hafnium nickel boride HfNi₅B₂ in Immm, orthorhombic; DFT (r2SCAN); mean Bader basin volume (Hf) 12.4 Å³; mean Bader basin volume (Ni) 10.7 Å³; mean Bader basin volume (B) 8.3 Å³
Rh₂Ir intermetallic in P3̄m1, trigonal; DFT (r2SCAN); unscreened plasma energy of free electrons 9.58 eV; least unscreened plasma energy over polarisations 9.12 eV; plasmonic quality −ε1/ε2 at 633 nm 0.92; sunlight absorbed by an opaque piece 17 %; daylight through a 10 nm film 9 %; width of hyperbolic range 0.00 eV
potassium lithium silver iodide KLiAg₂I₄ in I222, orthorhombic; r²SCAN+rVV10; energy above hull 34 meV/atom; cohesive energy 2.70 eV/atom; density 4.73 g/cm³; formation energy with spin-orbit coupling -0.851 eV/atom
Mg3Ag3In2 in Pmmn; DFT (r2SCAN); colour CIELAB (L*) 90; colour CIELAB (a*) -1; colour CIELAB (b*) -2; colour CIELAB (C*) 2
Ca₂LaCu₆ intermetallic in P6/mmm, hexagonal; DFT (r2SCAN); states at the Fermi level per eV per atom of its element (Ca 3d) 0.41; states at the Fermi level per eV per atom of its element (La 5d) 1.31; states at the Fermi level per eV per atom of its element (La 4f) 0.13; states at the Fermi level per eV per atom of its element (Cu 3d) 0.088
KMgFe(PO₄)₂ in P2₁/c, monoclinic; r²SCAN+U; energy above hull 0.0 meV/atom; density 3.07 g/cm³
cubic inverse perovskite Ba₃SnN; r²SCAN+rVV10; electrons per atom (filled shells, N 2p) 4.7; band centre from the Fermi level (filled shells, N 2p) -1.07 eV
calcium palladium phosphide Ca₂Pd₁₂P₇ in P3̄, trigonal; DFT (r2SCAN) (remark: metallic, and in good metals electrons carry most of the heat); bulk over shear modulus 4.20; longitudinal sound speed 4.84 km/s; transverse sound speed 2.06 km/s; mean sound speed 2.33 km/s; Debye temperature 277 K; minimum lattice thermal conductivity 0.80 W/(m K)